DFT results

4H-SiC (space group P63mc), Mn on Si's site, 4H polytype, charge +1, spin 1, on the hexagonal site of Si, about C3v symmetry by HSE06 hybrid DFT (remark: may be spin-contaminated) → net unpaired spin on all carbon atoms combined -0.86 electrons, net unpaired spin on all manganese atoms combined 2.76 electrons, net unpaired spin on all silicon atoms combined 0.11 electrons
diamond (C), substitutional fluorine, spin-3/2 defect with charge 0 in a roughly C_3v configuration by HSE06 hybrid DFT (remark: a state with opposed spins is lower; not HSE06's ground state) → net unpaired spin on all carbon atoms combined 2.81 electrons, net unpaired spin on all fluorine atoms combined 0.20 electrons
Si, pair made of substitutional carbon and carbon at an interstitial site, q = 0, S = 1, ~D_2d by DD-PBE0 on HSE06 geometries → net unpaired spin on all carbon atoms combined 1.13 electrons, net unpaired spin on all silicon atoms combined 0.86 electrons
monoclinic HfO2 (space group P21/c), C on O's site next to interstitial H, charge 0, spin 1/2, on the O site with 3 Hf at a mean 2.08 Å, about C1 symmetry by r²SCAN on HSE06 geometries (remark: this charge is never the stable one) → net unpaired spin on all carbon atoms combined 0.68 electrons, net unpaired spin on all hydrogen atoms combined 0.06 electrons, net unpaired spin on all hafnium atoms combined 0.07 electrons, net unpaired spin on all oxygen atoms combined 0.18 electrons
alpha-quartz SiO2 (space group P3221), substitutional carbon impurity at the oxygen site, +1 charge state, S = 1/2, symmetry close to C1 by DD-PBE0 on HSE06 geometries (remark: this charge is never the stable one) → net unpaired spin on all carbon atoms combined 0.75 electrons, net unpaired spin on all oxygen atoms combined 0.20 electrons, net unpaired spin on all silicon atoms combined 0.05 electrons
beta-Si3N4, pair made of a substitutional carbon impurity at the silicon site and a vacancy on the nitrogen sublattice, S = 1/2 center of charge -2 and roughly C1 symmetry, on the N site coordinated by 3 Si at 1.74 Å on average by HSE06 hybrid DFT → net unpaired spin on all carbon atoms combined 0.70 electrons, net unpaired spin on all nitrogen atoms combined 0.19 electrons, net unpaired spin on all silicon atoms combined 0.12 electrons
HfZrO4 (space group Pc), C on O's site, polar orthorhombic phase, Hf and Zr in alternate (001) planes, charge -1, spin 1/2, on the O site with 2 Hf and 2 Zr at a mean 2.19 Å, about C1 symmetry by r²SCAN on HSE06 geometries (remark: this charge is never the stable one) → net unpaired spin on all carbon atoms combined 0.66 electrons, net unpaired spin on all hafnium atoms combined 0.05 electrons, net unpaired spin on all oxygen atoms combined 0.21 electrons, net unpaired spin on all zirconium atoms combined 0.09 electrons
β-Ga2O3, pair made of a substitutional carbon impurity at the oxygen site and a substitutional nitrogen impurity at the oxygen site, defect charge 0, electron spin 1/2, sites O (CN 3, ⟨O–Ga⟩ = 1.87 Å) and O (CN 3, ⟨O–Ga⟩ = 1.87 Å), point symmetry close to Cs by DD-PBE0 on HSE06 geometries (remark: this charge is never the stable one) → net unpaired spin on all carbon atoms combined 0.50 electrons, net unpaired spin on all gallium atoms combined 0.20 electrons, net unpaired spin on all nitrogen atoms combined 0.14 electrons, net unpaired spin on all oxygen atoms combined 0.15 electrons
ZnO, substitutional carbon impurity at the oxygen site, -1 charge state, S = 1/2, symmetry close to C1 by HSE06 hybrid DFT → net unpaired spin on all carbon atoms combined 0.63 electrons, net unpaired spin on all oxygen atoms combined 0.15 electrons, net unpaired spin on all zinc atoms combined 0.22 electrons
baddeleyite (ZrO2), substitutional carbon impurity at the oxygen site, S = 1/2 center of charge +1 and roughly C1 symmetry, on the O site coordinated by 3 Zr at 2.09 Å on average by PBEsol on HSE06 geometries (remark: this charge is never the stable one) → net unpaired spin on all carbon atoms combined 0.56 electrons, net unpaired spin on all oxygen atoms combined 0.29 electrons, net unpaired spin on all zirconium atoms combined 0.15 electrons
MgO, substitutional carbon impurity at the oxygen site, q = +3, S = 1/2, approximate Cs symmetry by DD-PBE0 on HSE06 geometries (remark: this charge is never the stable one) → net unpaired spin on all carbon atoms combined 0.63 electrons, net unpaired spin on all magnesium atoms combined 0.10 electrons, net unpaired spin on all oxygen atoms combined 0.27 electrons